{"compound": "ordered Zr0.5Ti0.5S3", "space_group": "Pm", "method": "HSE06", "calculated minimum direct band gap [eV]": 1.50}
{"compound": "HgTh2N2S2", "space_group": "P42/nmc", "method": "HSE06", "calculated minimum direct band gap [eV]": 1.98, "mass density [g cm⁻³]": 8.71, "decomposition energy ΔEd (compound minus competing phases) [meV per atom]": 124}
{"compound": "LiAsF6 (lithium hexafluoroarsenate(V))", "space_group": "Fm-3m", "method": "HSE06", "calculated minimum direct band gap [eV]": 8.06}
{"compound": "LiBaAgS2", "space_group": "P3m1", "method": "r2SCAN+rVV10", "calculated minimum direct band gap [eV]": 2.09}
{"compound": "SbOF", "space_group": "P21/c", "method": "HSE06", "calculated minimum direct band gap [eV]": 4.41}
{"compound": "HgSn4Se4", "space_group": "I-42m", "method": "PBE", "calculated minimum direct band gap [eV]": 0.81}
{"compound": "Tl2PdBr6", "space_group": "R-3", "method": "r2SCAN+rVV10", "calculated minimum direct band gap [eV]": 0.59}
{"compound": "Bi2MgHfO6", "space_group": "P21/c", "method": "HSE06", "calculated minimum direct band gap [eV]": 4.14}
{"compound": "CaInSeBr3", "space_group": "P3m1", "method": "HSE06", "calculated minimum direct band gap [eV]": 2.55}
{"compound": "RbCuO", "space_group": "Pnma", "method": "HSE06", "calculated minimum direct band gap [eV]": 2.49, "mass density [g cm⁻³]": 3.88, "decomposition energy ΔEd (compound minus competing phases) [meV per atom]": 8}
{"compound": "NaNbO2", "space_group": "R3m", "method": "HSE06", "calculated minimum direct band gap [eV]": 2.51, "mass density [g cm⁻³]": 5.63, "decomposition energy ΔEd (compound minus competing phases) [meV per atom]": 25}
{"compound": "ordered BiI2.5Cl0.5", "space_group": "Cm", "method": "HSE06", "calculated minimum direct band gap [eV]": 2.46}
{"compound": "Hg4Cl3", "space_group": "C2/m", "method": "HSE06", "calculated minimum direct band gap [eV]": 2.55}
{"compound": "LiSrP", "space_group": "P4/nmm", "method": "HSE06", "calculated minimum direct band gap [eV]": 1.51}
{"compound": "half-Heusler LiMgBi", "method": "r2SCAN", "calculated minimum direct band gap [eV]": 1.07, "experimental value": "band gap 0.4 eV (antifluorite type)"}
{"compound": "NaZnP", "space_group": "P4/nmm", "method": "HSE06", "calculated minimum direct band gap [eV]": 1.73, "mass density [g cm⁻³]": 3.50, "decomposition energy ΔEd (compound minus competing phases) [meV per atom]": -83}
{"compound": "GaO", "space_group": "Cmc21", "method": "HSE06", "calculated minimum direct band gap [eV]": 2.96}
{"compound": "SbTeCl", "space_group": "Pmn21", "method": "HSE06", "calculated minimum direct band gap [eV]": 0.80}
{"compound": "Cs3Hg2Cl7", "space_group": "I4/mmm", "method": "HSE06", "calculated minimum direct band gap [eV]": 2.88}
{"compound": "Na2O2 (disodium peroxide)", "space_group": "P6/m", "method": "HSE06", "calculated minimum direct band gap [eV]": 2.88}
{"compound": "CdGeSb2Br4", "space_group": "P3m1", "method": "HSE06+D3", "calculated minimum direct band gap [eV]": 0.98, "mass density [g cm⁻³]": 5.25, "decomposition energy ΔEd (compound minus competing phases) [meV per atom]": 53}
{"compound": "NaZr2S3Cl3", "space_group": "P31m", "method": "HSE06", "calculated minimum direct band gap [eV]": 3.79}
{"compound": "Li2MnF6", "space_group": "P321", "method": "r2SCAN+U", "calculated minimum direct band gap [eV]": 3.83}
{"compound": "Mg(SCN)2 (magnesium dithiocyanate)", "space_group": "C2/m", "method": "HSE06", "calculated minimum direct band gap [eV]": 5.59}